Computed values

* amorphous oxide of In and Zn in the atomic ratio 2:1, O atom (bonded to 3 In; 3.44 Å from the defect) at an O vacancy holding one H (charge +1; as H on metal; the missing O was bonded to 3 In; nearest metals In at 2.0 Å, In at 2.3 Å, In at 2.4 Å, In at 3.1 Å and In at 3.2 Å): HSE06 on r2SCAN geometries (remark: such values missed their lab check; a learned potential made the glass; the structure isn't a minimum in HSE06) quadrupole coupling C_Q of ¹⁷O 5.93 MHz